Computed values

ScTiPd3 (I4mm) | r2SCAN | K0 150 GPa
TiAl7(116) (P4/mmm) | r2SCAN | specific surface energy 1.16 J/m^2
Mg7SiN6(112) (Ibam) | r2SCAN | valence band maximum below the vacuum level 3.49 eV
NiGeS (Pbca) | r2SCAN+rVV10 | theoretical band gap 0.00 eV
SmNiBN (P4/nmm) | r2SCAN | lowest principal value of ρe-ph at room temperature from the r2SCAN functional 23.02 uOhm cm | resistivity anisotropy ρ_max/ρ_min (r2SCAN) 1.10 | ρph(77 K) from Ziman's formula with r2SCAN 1.77 uOhm cm | phonon-limited (1/ρ)(dρ/dT) at room temperature 0.457 % per K | τ_Drude (300 K, r2SCAN) 9.4 fs | intraband plasma energy at the r2SCAN level 4.68 eV
CuTeBrCl4 (C2) | r2SCAN+U+rVV10 | theoretical direct band gap 0.55 eV
La2Al2TeSe5 (Amm2) | HSE06 | theoretical band gap 0.87 eV
In2WO4 (P-3m1) | TASK | theoretical direct–fundamental bandgap difference (TASK) 0.45 eV